First-principles data

Within r2SCAN+U, IrRh2FeO8 (Cmmm) is found to have a per-atom electron population of the occupied O(2p) states of 4.9 and an oxygen 2p band centre (filled states only, Fermi level at zero) of -4.39 eV.